Simulation summary

TASK gives SnVMoS₆ [P3m1] (2 GPa) a magnetization M of 0.12 Bohr magnetons per atom.

DFT-r2SCAN predicts that Cr₂NbWN₄ [P3m1] has a cell volume per atom of 11.2 Å³ per atom.

MACE-MPA-0 (machine-learned potential) predicts that Y₅C [R3̄m] has a bulk modulus B_0 of 49 GPa.

mBJ gives monoclinic SrBiO₃ ((010) in-plane biaxial strain of +3%, no out-of-plane cell relaxation) a median energy of optical excitations of 3.883 eV.

DFT-PBEsol gives Ti₉Al₃C₂N [P3̄m1] ((101̄0) in-plane biaxial strain of -3.6%, no out-of-plane cell relaxation) a calculated band-gap energy of 0.00 eV.

SevenNet-0 (machine-learned potential) gives MoSiC₂ [P4̄m2] (5 GPa) a lowest optical phonon frequency at Γ (imaginary shown as negative) of 157.6 1/cm.

DFT-HSE06 gives CaAu5Pb2 [Immm] a near-Fermi-level density of states (DOS, window half-width ≈ 0.2 eV) of 0.268 states/eV per atom.

PET-MAD-S 1.6 (machine-learned potential) gives InB₂NSb₂ [P3m1] (using the GaB₂NSb₂ cell parameters) a bulk modulus B_0 of 141 GPa.

r²SCAN+D3(BJ) gives Cu2MoCl6 [R3] a near-Fermi-level density of states (DOS, window half-width ≈ 0.2 eV) of 0.537 states/eV per atom, an electron spin polarization in an energy window around E_F of 99.99 % and a highest spin magnetic moment among all atomic sites of 1.998 μB.

DFT-PBEsol gives In4Al2PSb5 [P3m1] an E_form of -0.06 eV/atom.

DFT-r2SCAN gives Rh2O3(II)-type In₂O₃ (+2.4% shear deformation between [001] and [010]) a strain-induced change in total energy of 1.430 meV/atom and a shear stress of 1.528 GPa.

WC gives Hf₂PdSi₂ [P4/mbm] a near-Fermi-level density of states (DOS, window half-width ≈ 0.2 eV) of 0.352 states/eV per atom.

DFT (LDA) gives C10H20MgO12 [P-1] (at 0.5 GPa) an effective mass of electrons of 1.97 m_0.

vdW-DF2 gives CoNi₂ [C2/m] (uniaxial strain ∥ [010]: -3%, transverse dimensions constant) a magnetization M of 0.91 Bohr magnetons per atom.

DFT-PBEsol predicts that ZnGeSb [P3̄m1] has a cell volume per atom of 25.9 Å³ per atom.

DFT-r2SCAN gives PdCoNi₄ [Pmmm] a magnetization M of 0.85 Bohr magnetons per atom.